Calculated properties

Mo3SeF24 (space group R-3)
functional: a learned potential, harmonic, on a structure that the potential relaxed and DFT didn't
lowest zone-center optical phonon frequency (MLIP, imaginary shown as negative): -6 1/cm
maximum phonon frequency at Γ from a machine-learned interatomic potential (no NAC): 792 1/cm
lowest phonon frequency at cell-doubling wavevectors from a machine-learning potential (negative if imaginary): -36 1/cm
imaginary soft-mode frequency from an ML potential (most negative value, 0 if none): -36 1/cm
upper limit of the phonon spectrum predicted by an ML potential: 809 1/cm